KNbO3 (Pm-3m): calculated and measured properties

Highest zone-center phonon (calculated without LO-TO splitting). Calculations give 444.4 cm⁻¹ with MACE-MPA-0 (machine-learned potential), 487 cm⁻¹ with DFT-PBEsol, 522 cm⁻¹ with DFT (LDA), 472.2 cm⁻¹ with PET-OMAD-S (machine-learned potential), 482 cm⁻¹ with B3LYP, 462 cm⁻¹ with PET-OMat-S (machine-learned potential), 445.4 cm⁻¹ with PET-MAD-S 1.6 (machine-learned potential), 478.6 cm⁻¹ with LAK, 466.5 cm⁻¹ with DFT-PBE, 453.8 cm⁻¹ with revPBE, 469.9 cm⁻¹ with SevenNet-0+D3(BJ) (machine-learned potential) and 454.3 cm⁻¹ with PET-MAD-S 1.6+D3(BJ) (machine-learned potential). Measurements give 826 cm⁻¹ (cubic, 710 K, LO3 mode, IR reflectance) and 815 cm⁻¹ (cubic, 1180 K, LO3 mode, IR reflectance).

C44. Calculations give 106 GPa with DFT-HSE06, 90.6 GPa with vdW-DF2, 91.9 GPa with RPBE, 106 GPa with HSEsol, 92.9 GPa with DFT-PBE, 94.99 GPa with DFT-PBEsol, 95.7 GPa with DFT (LDA), 111 GPa with r2SCAN0, 106 GPa with PBE0, 102 GPa with r2SCAN+D4, 94.9 GPa with optB86b-vdW, 100 GPa with LAK, 101 GPa with DFT-r2SCAN and 91.5 GPa with rVV10. Experiment gives 90 GPa (cubic, high-temperature cubic phase).

C11. Calculations give 427 GPa with SCAN, 405 GPa with B3LYP, 438 GPa with PBE0, 454 GPa with DFT (LDA), 399 GPa with optB88-vdW, 396 GPa with revPBE+D3, 418 GPa with DFT-PBEsol, 463 GPa with HSEsol, 380 GPa with DFT-PBE, 405 GPa with revTPSS, 336.6 GPa with MACE-MPA-0 (machine-learned potential), 409 GPa with vdW-DF3-opt2, 436 GPa with DFT-HSE06 and 424 GPa with DFT-r2SCAN. In the lab it is 255 GPa (cubic, high-temperature cubic phase).